clean α-Al₂O₃(0001) surface, reaction H2S → SH* + H* (dissociative adsorption), slab model with a 1.37 nm² lateral cell | r²SCAN+rVV10 | transition-state interatomic distance of the H–O bond made in the reaction: 1.46 Å | transition-state interatomic distance of the S–Al bond made in the reaction: 2.39 Å | transition-state interatomic distance of the H–S bond broken in the reaction: 1.52 Å | lower bound on the imaginary vibrational wavenumber of the transition state: 329 cm-1
methylated amorphous SiO₂ model of SiOCH (2.8 × 10¹⁴ Si-CH₃/cm², 1.4 × 10¹⁴ OH/cm²) following chemisorption by O-H* + MoOF₄ → O-MoOF₃* + HF, reaction MoOF3* + H2 → MoHF3(OH)*, 1.45 nm² of surface per supercell | r²SCAN+rVV10 (remark: one patch of a glass that a learned potential made; the reference surface relaxed to a lower form; the slab may have a lower form) | dTS(H–O) of the bond formed in the reaction: 1.21 Å | dTS(Mo–H) of the bond formed in the reaction: 1.85 Å | transition-state distance of the cleaved H-H bond: 1.08 Å | lower bound on the magnitude of the imaginary vibrational frequency at the transition state: 1601 cm-1
pristine Cu(111), reaction CHO2* + H2O → HCOOH + OH* at a full inhibitor layer of HCOOH (bound by HCOOH → CHO2* + ½ H2; 6.7 per nm²), 1.48 nm² of surface per supercell | r²SCAN+rVV10 | dTS(H–O) of the bond formed in the reaction: 1.14 Å | O–H separation at the saddle point for the bond that breaks: 1.27 Å | smallest of the 3 scissile oxygen–copper bond distances at the transition state: 2.79 Å | longest oxygen–copper distance in the transition state among the 3 such bonds broken in the reaction: 3.55 Å | lower bound on the magnitude of the imaginary vibrational frequency at the transition state: 268 cm-1 | ΔE_ZPE of the transition state with respect to the isolated reactants: 0.01 eV
bare amorphous HfO₂ surface, reaction aniline → NHPh* + H* (by N-H scission), 1.19 nm² of surface per supercell | r²SCAN+rVV10 (remark: one patch of a glass that a learned potential made) | dTS(H–O) of the bond formed in the reaction: 1.18 Å | dTS(N–Hf) of the bond formed in the reaction: 2.25 Å | N–H separation at the saddle point for the bond that breaks: 1.37 Å | lower bound on the magnitude of the imaginary vibrational frequency at the transition state: 894 cm-1 | ΔE_ZPE of the transition state with respect to the isolated reactants: -0.09 eV
amorphous WO₃ with an OH density of 4.1 nm⁻², as a model of native W oxide, reaction Ru(C6H6)(chd) → C12H13Ru* + H* (by C-H scission; Ru(C6H6)(chd) = (benzene)(1,3-cyclohexadiene)ruthenium), 1.46 nm² of surface per supercell | r²SCAN+rVV10 (remark: one patch of a glass that a learned potential made) | dTS(H–O) of the bond formed in the reaction: 1.21 Å | dTS(C–W) of the bond formed in the reaction: 2.13 Å | C–H separation at the saddle point for the bond that breaks: 1.39 Å | lower bound on the magnitude of the imaginary vibrational frequency at the transition state: 1153 cm-1
OH-terminated amorphous TiO₂ (4.1 groups/nm²) bearing O-Ru(PhEt)(Et-chd·H)* formed from Ru(PhEt)(Et-chd) and O-H*, reaction Ru(PhEt)(Et-chd·H)* + H2 → RuH(PhEt)(Et-chd·H)* + H* (with that H on an atom that held the fragment), 1.46 nm² of surface per supercell | r²SCAN+rVV10 (remark: one patch of a glass that a learned potential made; the precursor's own reaction is doubtful) | dTS(H–O) of the bond formed in the reaction: 1.99 Å | dTS(Ru–H) of the bond formed in the reaction: 2.38 Å | transition-state distance of the cleaved H-H bond: 0.76 Å | lower bound on the magnitude of the imaginary vibrational frequency at the transition state: 320 cm-1
β-Si₃N₄ (0001) surface with NH₂ and NH densities of 6.0 and 6.0 nm⁻², respectively, reaction N-H* + Ti(OiPr)4 → N-Ti(OiPr)3* + iPrOH (first ligand exchange), slab model with a 1.50 nm² lateral cell | r²SCAN+rVV10 | transition-state interatomic distance of the H–O bond made in the reaction: 1.18 Å | transition-state interatomic distance of the Ti–N bond made in the reaction: 2.11 Å | transition-state interatomic distance of the N–H bond broken in the reaction: 1.34 Å | transition-state interatomic distance of the Ti–O bond broken in the reaction: 2.19 Å | lower bound on the imaginary vibrational wavenumber of the transition state: 1013 cm-1
NH-covered TiN(111) with one group on every site that the next nitrogen layer would occupy, reaction N-H* + MoO2Cl2 → N-MoOCl2(OH)*, 0.93 nm² of surface per supercell | r²SCAN+rVV10 | dTS(H–O) of the bond formed in the reaction: 1.01 Å | dTS(Mo–N) of the bond formed in the reaction: 3.24 Å | N–H separation at the saddle point for the bond that breaks: 1.69 Å | lower bound on the magnitude of the imaginary vibrational frequency at the transition state: 45 cm-1 | ΔE_ZPE of the transition state with respect to the isolated reactants: -0.03 eV